DFT results

DFT-r2SCAN gives tetragonal MoNb<sub>7</sub> (space group P4/mmm) a compression modulus of 186 GPa.
r²SCAN+rVV10 predicts that monoclinic Ag<sub>5</sub>Br<sub>4</sub>F<sub>2</sub> (space group C2/m) has an imaginary dielectric function ε<sub>2</sub> (interband only) at 0.5 eV of 10, an imaginary dielectric function ε<sub>2</sub> (interband only) at 0.75 eV of 5.4, an imaginary dielectric function ε<sub>2</sub> (interband only) at 1 eV of 2.0, an imaginary dielectric function ε<sub>2</sub> (interband only) at 1.25 eV of 1.2, an imaginary dielectric function ε<sub>2</sub> (interband only) at 1.5 eV of 0.96 and an imaginary dielectric function ε<sub>2</sub> (interband only) at 2 eV of 0.39.
DFT-r2SCAN predicts that tetragonal Ni<sub>2</sub>RhZr (space group P4/mmm) has a magnitude of the Ni quadrupole coupling constant of 8.80 MHz, a highest nuclear quadrupole resonance frequency of nickel of 4.49 MHz, a Rh-site V<sub>zz</sub> of -8.48 ×10²¹ V/m² and an electric field gradient asymmetry η at the rhodium nucleus of 0.00.
DFT-r2SCAN predicts that cubic AlFeNiTa (space group F-43m) (remark: metallic, and in good metals electrons carry most of the heat) has a bulk/shear modulus ratio of 1.93, a v<sub>l</sub> of 5.81 km s⁻¹, a transverse speed of sound of 3.22 km s⁻¹, a v<sub>m</sub> of 3.58 km s⁻¹, a Debye temperature θ<sub>D</sub> of 452 K and an amorphous limit of the lattice thermal conductivity of 1.2 W/m-K.
DFT-r2SCAN gives Ag2Mg3F8 (space group C2/m) an elastic stiffness C46 of 0.4 GPa.
DFT-r2SCAN gives GeSi (space group P21) a theoretical bandgap energy of 0.7 eV. In experiments on Si0.5Ge0.5 (alloy, amorphous), the optical gap is 1.43 eV (film, hydrogenated a-Si,Ge:H, about 50 at.% Ge, magnetron sputtered, Tauc plot).
DFT-r2SCAN predicts that rhombohedral Cr<sub>2</sub>O<sub>8</sub>Rb<sub>2</sub>Sr (space group R-3m) has a number of electrons in occupied 4p states per Rb atom of 6.0, an occupied Rb 4p band centre relative to the VBM of -8.15 eV, a number of electrons in occupied 3d states per Cr atom of 3.9, an occupied Cr 3d band centre relative to the VBM of -3.34 eV, a number of electrons in occupied 2p states per O atom of 4.8 and an occupied O 2p band centre relative to the VBM of -1.75 eV.
DFT-r2SCAN predicts that monoclinic FeLaN<sub>3</sub> (space group C2/m) has a number of electrons in occupied 2p states per N atom of 3.6 and an occupied N 2p band centre relative to the VBM of -5.32 eV.
r²SCAN+U predicts that triclinic InK<sub>4</sub>O<sub>12</sub>Pu<sub>3</sub> (space group P-1) has a magnetization M of 0.0 Bohr magnetons per atom.
DFT-r2SCAN predicts that tetragonal Al<sub>2</sub>Cu<sub>2</sub>PdRhTi<sub>2</sub> (space group P-4m2) has a CIELAB lightness of 74, an a* coordinate in CIELAB color space of 3, a yellowness (b*) of 7 and a chroma C* of 8.
DFT-r2SCAN predicts that tetragonal Al<sub>2</sub>AsSc<sub>5</sub> (space group I4/mcm) has a number of electrons in occupied 3d states per Sc atom of 1.9, a DOS-weighted average of E − E<sub>F</sub> over occupied Sc 3d states of -1.55 eV, a number of electrons in occupied 3p states per Al atom of 2.6, a DOS-weighted average of E − E<sub>F</sub> over occupied Al 3p states of -2.05 eV, a number of electrons in occupied 4s states per As atom of 1.6 and a DOS-weighted average of E − E<sub>F</sub> over occupied As 4s states of -11.51 eV.
DFT-r2SCAN gives monoclinic InNb<sub>3</sub>Ti (space group C2/m) a number of electrons in occupied 3d states per Ti atom of 2.8, a DOS-weighted average of E − E<sub>F</sub> over occupied Ti 3d states of -1.31 eV, a number of electrons in occupied 4d states per Nb atom of 4.3, a DOS-weighted average of E − E<sub>F</sub> over occupied Nb 4d states of -1.71 eV, a number of electrons in occupied 5s states per In atom of 1.0 and a DOS-weighted average of E − E<sub>F</sub> over occupied In 5s states of -6.45 eV.